Calculated properties

Task: estimate the HSE result for a-In-Ga-O (In:Ga = 1:5) containing an O_i defect (site hosting a peroxo group at defect charge 0, each O bound to two Ga (2.00, 2.09 Å for one and 1.87, 1.99 Å for the other), Fermi level at the bottom of the conduction band, with respect to 1/2 O₂) (remark: a learned potential made the glass; not checked against measurements, and a related check on crystals missed; one site in one model; includes a lasting rearrangement of the glass).
Answer: defect formation energy E^f[X^q] for q = 0 1.13 eV

Q: What does rev-vdW-DF2 give for the CCCO adsorbate on Rh(100) (remark: this method missed its lab check)?
A: The formation energy E_f with respect to gaseous CH₄, H₂O and H₂ is 4.16 eV.

Task: estimate the HSE result for missing O atom near the interface of amorphous La₂O₃ with amorphous SiO₂ (layer: amorphous La₂O₃, distance from interface 1: 0.5 Å, bonded atoms: 2 La + 1 Si, Fermi level: VBM of a-La₂O₃, reference: O₂ molecules) (remark: one site in one model; not converged with the cell's size; not checked against measurements).
Answer: E^f (q = +1) 3.32 eV

Q: What does rev-vdW-DF2 give for HCO adsorbed on CH₂CHCHCH₂-precovered Mo(110) with 1.8 CH₂CHCHCH₂ per nm² (1.12 nm² surface supercell) (remark: this method missed its lab check on clean surfaces; the layer has a lower arrangement that the search missed)?
A: The formation energy E_f with respect to gaseous CH₄, H₂O and H₂ is 0.15 eV and the adsorption energy difference from the bare surface (positive if weaker) is -0.04 eV.